DFT results

* amorphous LaAlO3, one He atom, at one cell's bottleneck, in a ring of 2 Al, 2 La and 4 O atoms, centred 1.79 Å from the nearest atom of the undisturbed glass, closest contact He to O 2.08 Å: rev-vdW-DF2 on r2SCAN+rVV10 geometries (remark: not checked against measurements; a learned potential made the glass) activation energy for permeation, from the gas phase to the top of the easiest path through the glass 1.07 eV, diffusion barrier (highest point on the lowest-barrier path through the glass, relative to the lowest-energy site) 0.92 eV
* amorphous TiSi2O6, one HCl molecule, at one cell's bottleneck, in a ring of 3 Ti, 3 Si and 6 O atoms, centred 2.05 Å from the nearest atom of the undisturbed glass, closest contact H to O 2.16 Å: PBE0-D3(BJ) on r2SCAN+rVV10 geometries (remark: not checked against measurements; a learned potential made the glass; for the intact gas, which may also react with the glass) activation energy for permeation, from the gas phase to the top of the easiest path through the glass 1.59 eV, diffusion barrier (highest point on the lowest-barrier path through the glass, relative to the lowest-energy site) 2.06 eV
* a-SiOₓ (x = 1.75, Si$_{40}$O$_{70}$ model), one triplet O2 molecule, at one cell's bottleneck, in a ring of 7 Si and 7 O atoms, centred 1.9 Å from the nearest atom of the undisturbed glass, closest contact O to O 2.48 Å: PBE0-D3(BJ) on r2SCAN+rVV10 geometries (remark: not checked against measurements; the glass is a bond-switching model; the search can miss sites where the gas takes an electron or reacts) activation energy for permeation, from the gas phase to the top of the easiest path through the glass 1.04 eV, diffusion barrier (highest point on the lowest-barrier path through the glass, relative to the lowest-energy site) 1.26 eV
* amorphous InGaZnO4, one N2 molecule, at one cell's bottleneck, centred 1.25 Å from the nearest atom of the undisturbed glass, closest contact N to O 2.21 Å: r2SCAN on r2SCAN+rVV10 geometries (remark: not checked against measurements; a learned potential made the glass; bonds of the glass change; what the saddle joins is unconfirmed; the barrier is only a lower bound for its path; a lower path may be missing) activation energy for permeation, from the gas phase to the top of the easiest path through the glass 4.35 eV, diffusion barrier (highest point on the lowest-barrier path through the glass, relative to the lowest-energy site) 3.58 eV
* glassy GeS$_2$, one N2 molecule, at one supercell's bottleneck, with a closest N–S contact of 3.10 Å and its centre 2.45 Å from the nearest atom of the empty host: PBE0-D3(BJ) on r2SCAN+rVV10 geometries (remark: not checked against measurements; a learned potential made the glass; the top is approximate, as no saddle converged) activation energy for permeation, from the gas phase to the top of the easiest path through the glass 0.35 eV, diffusion barrier (highest point on the lowest-barrier path through the glass, relative to the lowest-energy site) 0.49 eV